{"compound": "bare β-Ga2O3(010)", "system": "ordered monolayer of the phosphonic acid C12H27O3P (R-PO(OH)2 → RPO3H* + H*, R = dodecyl, H* on a surface anion), 1.46 molecules per nm², 1 per cell", "method": "rev-vdW-DF2", "remark": "not checked against measurements; the uncoated surface has a lower, rebuilt form; protons moved, so the layer isn't quite the equation's product", "reaction energy per molecule relative to the uncoated surface and gas-phase molecules (negative = favorable) [eV]": -4.98, "monolayer formation energy per unit area from the uncoated surface and the gas (negative if favourable) [eV/nm²]": -7.2}
{"compound": "clean GaN(10-10) surface", "system": "ordered monolayer of the phosphonic acid C6H6F9O3P (R-PO(OH)2 → RPO3H* + H*, R = 1H,1H,2H,2H-perfluorohexyl, H* on a surface anion), molecules packed at 2.03 per nm², 1 to a cell", "method": "rev-vdW-DF2", "remark": "not checked against measurements; protons moved, so the layer isn't quite the equation's product", "reaction energy per molecule relative to the uncoated surface and gas-phase molecules (negative = favorable) [eV]": -5.58, "monolayer formation energy per unit area from the uncoated surface and the gas (negative if favourable) [eV/nm²]": -11.3}